DFT results

1. clean W(110), surface W atom (bonded to 10 W, and to Cl of the adsorbate; 0.1 Å above the adsorbate-free surface's top heavy atom; one of 2 alike) beside intact adsorbed Si(nPr)Cl3, coverage 0.88 per nm²: r²SCAN on r²SCAN+rVV10 geometries (remark: at best metastable, as a reacted form is lower) Bader charge of W (ground state) 0.06 e, Bader charge of W (with the core hole, counting its charge) -0.51 e